{"formula": "monoclinic ordered In0.25Ga0.75N", "sg": "No. 8", "xc": "DFT (r2SCAN)", "electron-phonon contribution to the band gap temperature coefficient at 300 K (fixed lattice) [meV/K]": -0.26, "constant-volume zero-point band-gap renormalisation [meV]": -155, "phonon-induced band gap shift at 300 K (fixed lattice, including zero-point motion) [meV]": -201}
{"formula": "Be2SnSiP4", "sg": "I-4", "xc": "DFT (r2SCAN)", "slope of E_g(T) at 300 K from lattice expansion alone [meV/K]": -0.03, "band gap shift due to zero-point lattice expansion [meV]": 3, "thermal expansion contribution to the band gap renormalization at 300 K (including zero-point expansion) [meV]": -5}
{"formula": "Ba2Zn2AsPO", "sg": "Cm", "xc": "DFT (r2SCAN)", "electron-phonon contribution to the band gap temperature coefficient at 300 K (fixed lattice) [meV/K]": -0.20, "constant-volume zero-point band-gap renormalisation [meV]": -84, "phonon-induced band gap shift at 300 K (fixed lattice, including zero-point motion) [meV]": -117}
{"formula": "orthorhombic ordered Sn0.25Ge0.75O2", "sg": "No. 71", "xc": "DFT (r2SCAN)", "electron-phonon contribution to the band gap temperature coefficient at 300 K (fixed lattice) [meV/K]": -0.33, "constant-volume zero-point band-gap renormalisation [meV]": -356, "phonon-induced band gap shift at 300 K (fixed lattice, including zero-point motion) [meV]": -400}
{"formula": "wurtzite boron phosphide", "xc": "DFT (r2SCAN)", "slope of E_g(T) at 300 K from lattice expansion alone [meV/K]": 0.03, "band gap shift due to zero-point lattice expansion [meV]": 36, "thermal expansion contribution to the band gap renormalization at 300 K (including zero-point expansion) [meV]": 38}
{"formula": "hexagonal CuGeS7Y3", "sg": "No. 173", "xc": "DFT (r2SCAN)", "electron-phonon contribution to the band gap temperature coefficient at 300 K (fixed lattice) [meV/K]": -0.73, "constant-volume zero-point band-gap renormalisation [meV]": -177, "phonon-induced band gap shift at 300 K (fixed lattice, including zero-point motion) [meV]": -313}
{"formula": "monoclinic Cu2S2SiTe2Zn", "sg": "No. 5", "xc": "DFT (r2SCAN)", "electron-phonon contribution to the band gap temperature coefficient at 300 K (fixed lattice) [meV/K]": -0.25, "constant-volume zero-point band-gap renormalisation [meV]": -54, "phonon-induced band gap shift at 300 K (fixed lattice, including zero-point motion) [meV]": -103}
{"formula": "sanbornite (barium disilicate)", "xc": "DFT (r2SCAN)", "electron-phonon contribution to the band gap temperature coefficient at 300 K (fixed lattice) [meV/K]": -1.39, "constant-volume zero-point band-gap renormalisation [meV]": -662, "phonon-induced band gap shift at 300 K (fixed lattice, including zero-point motion) [meV]": -935}
{"formula": "rutile magnesium fluoride", "xc": "DFT (r2SCAN)", "electron-phonon contribution to the band gap temperature coefficient at 300 K (fixed lattice) [meV/K]": -1.03, "constant-volume zero-point band-gap renormalisation [meV]": -810, "phonon-induced band gap shift at 300 K (fixed lattice, including zero-point motion) [meV]": -955}
{"formula": "wollastonite (calcium metasilicate)", "sg": "No. 2", "xc": "DFT (r2SCAN)", "slope of E_g(T) at 300 K from lattice expansion alone [meV/K]": -0.06, "band gap shift due to zero-point lattice expansion [meV]": -30, "thermal expansion contribution to the band gap renormalization at 300 K (including zero-point expansion) [meV]": -39}
{"formula": "Mg2PN3", "sg": "Cmc21", "xc": "DFT (r2SCAN)", "slope of E_g(T) at 300 K from lattice expansion alone [meV/K]": -0.17, "band gap shift due to zero-point lattice expansion [meV]": -89, "thermal expansion contribution to the band gap renormalization at 300 K (including zero-point expansion) [meV]": -114}
{"formula": "monoclinic Ba2O3Zn", "sg": "No. 15", "xc": "DFT (r2SCAN)", "electron-phonon contribution to the band gap temperature coefficient at 300 K (fixed lattice) [meV/K]": -0.78, "constant-volume zero-point band-gap renormalisation [meV]": -413, "phonon-induced band gap shift at 300 K (fixed lattice, including zero-point motion) [meV]": -547}